First-principles data

CsPO2N2H4 (P43212) / r2SCAN (remark: with a line 80% as strong at 754 cm⁻¹) / frequency of the most intense Raman mode in the 700–1400 cm⁻¹ range: 1058 cm⁻¹
KNb$_3$O$_8$ (Cmcm, orthorhombic) / r2SCAN (remark: with a line 72% as strong at 888 cm⁻¹) / frequency of the most intense Raman mode in the 700–1400 cm⁻¹ range: 962 cm⁻¹
K$_2$LiO$_4$V (C2/m, monoclinic) / r2SCAN (remark: with a line 98% as strong at 845 cm⁻¹) / frequency of the most intense Raman mode in the 700–1400 cm⁻¹ range: 882 cm⁻¹